Calculated properties

[r2SCAN meta-GGA] Cs₂SnGe₃O₉ (P6₃/m, No. 176), at 600 K: ω at 50% κ_ph accumulation = 38 cm-1, ω at 90% κ_ph accumulation = 236 cm-1
[r2SCAN meta-GGA] SrBi₃CuS₆ (Pmc2₁, No. 26), at 300 K: phonon thermal conductivity in the a direction inside one 100 nm grain = 1.2 W/(m·K), b-axis κ_ph within one 100 nm crystallite = 0.63 W/(m·K), κ_L ∥ c (within one 100 nm grain) = 0.44 W/(m·K)
[r2SCAN meta-GGA] BaWO₄ (P2₁/m, No. 11): ΔE_hull = 85 meV per atom, energy of cohesion = 6.35 eV per atom, density = 7.13 g/cm³, E_form (SOC) = -2.781 eV per atom [lab value: BaWO4 (I41/a): formation enthalpy = -407.7 kcal/mol, or -2.947 eV/atom (298 K); BaWO4 (tetragonal, I41/a): density = 6.35 g/cm³]
[r²SCAN+SOC] NaBS₂ (R3̄c, No. 167), holes in the valence band: peak τ-scaled power factor σS²/τ at 300 K = 7.2 ×10¹⁰ W/(m K² s), peak τ-scaled power factor σS²/τ at 600 K = 20 ×10¹⁰ W/(m K² s), peak τ-scaled power factor σS²/τ at 900 K = 29 ×10¹⁰ W/(m K² s)
[HSE06+SOC] Ba₃InRhO₆ (R3̄c, No. 167), electrons as charge carriers: peak τ-scaled power factor σS²/τ at 300 K = 2.8 ×10¹⁰ W/(m K² s), peak τ-scaled power factor σS²/τ at 600 K = 8.3 ×10¹⁰ W/(m K² s), peak τ-scaled power factor σS²/τ at 900 K = 14 ×10¹⁰ W/(m K² s)
[r²SCAN+U] CaCrF₄ (I4/mcm, No. 140): vibrational Helmholtz energy A_vib at 50 K = 49 meV per atom, vibrational Helmholtz energy A_vib at 100 K = 48 meV per atom, vibrational Helmholtz energy A_vib at 200 K = 36 meV per atom, vibrational Helmholtz energy A_vib at 298 K = 16 meV per atom, vibrational Helmholtz energy A_vib at 600 K = -86 meV per atom, vibrational Helmholtz energy A_vib at 1000 K = -279 meV per atom
[r2SCAN meta-GGA] ZnSnAsP (I2₁2₁2₁, No. 24): valence band edge slope dE_v/dT at 300 K with fixed lattice parameters = 0.10 meV/K, ZPR_v at fixed lattice constants = 16 meV, VBM renormalization at 300 K without thermal expansion = 37 meV
[r2SCAN meta-GGA] KPrF₄ (Pnma, No. 62): rms displacement of K along the a axis at 298 K = 0.104 Å, u_rms(K) along b at 298 K = 0.137 Å, square root of the c-axis mean-square displacement (MSD) of K at 298 K = 0.109 Å, rms displacement of Pr along the a axis at 298 K = 0.076 Å, u_rms(Pr) along b at 298 K = 0.067 Å, square root of the c-axis mean-square displacement (MSD) of Pr at 298 K = 0.083 Å
[r2SCAN meta-GGA] AgZn₂InS₄ (I4̄2m, No. 121): electron Fröhlich coupling constant = 0.455, electron-polaron binding energy E_b = 17 meV, polaron effective mass m*_p (electron) = 0.19 m_e, Fröhlich α (holes) = 0.956, binding energy of the hole polaron = 37 meV, hole polaron effective mass = 0.86 m_e
[r²SCAN+SOC] RbAl(SO4)2 (P-3m1), electrons: thermoelectric power (TEP) at 600 K with doping of 1e+18 per cubic centimetre = -500 μV/K, thermoelectric power (TEP) at 600 K with doping of 1e+19 per cubic centimetre = -304 μV/K, thermoelectric power (TEP) at 600 K with doping of 1e+20 per cubic centimetre = -129 μV/K
[r2SCAN meta-GGA] alpha-quartz SiO₂ (P3₂21, No. 154), at 600 K: third- to second-order force ratio F_3/F_2 in percent at classical thermal displacements = 17, 4ph percentage of the scattering rate of heat-carrying modes = 36, percentage contribution of tunneling to thermal conductivity = 24
[HSE06+SOC] Cs₂In₃ (I4/mmm, No. 139), electrons as charge carriers: peak τ-scaled power factor σS²/τ at 300 K = 8.0 ×10¹⁰ W/(m K² s), peak τ-scaled power factor σS²/τ at 600 K = 15 ×10¹⁰ W/(m K² s), peak τ-scaled power factor σS²/τ at 900 K = 22 ×10¹⁰ W/(m K² s)